1. Ba₈Pd₃Cu (R-3m), substitutional In impurity at the Pd site, 1 out of 6: PBEsol substitution energy 1.27 eV
2. HfTa₂MoC₄ (C2/m), (010) slab, 6.3 Å thick: HSE12+SOC calculated band gap 0.00 eV
3. Pd5Ag7 (C2/m), (100) surface, 6.4 Å film: r²SCAN surface energy 1.29 J/m²
4. Sc4RuPd2Zn (C2/m): r²SCAN volume 17.6 Å³ per atom
5. InGa5TeSe5, neutral Se vacancy (site 1 of 5) in a sheet, 36-atom cell, from the pure elements: PBEsol defect formation energy 2.42 eV
6. Be₄FeSi (F-43m), substitutional Mn impurity at the Fe site, 1 out of 8: PET-OMat-S (machine-learned potential) substitution energy 0.21 eV
7. La4Si3 (I-43d), neutral N interstitial, 28-atom cell, La-rich: PBEsol defect formation energy -1.19 eV
8. Li4Sr3Ge2N6 (C2/m), neutral N vacancy (4-fold site), 45-atom cell, from the pure elements: PET-OMat-S (machine-learned potential) defect formation energy 1.89 eV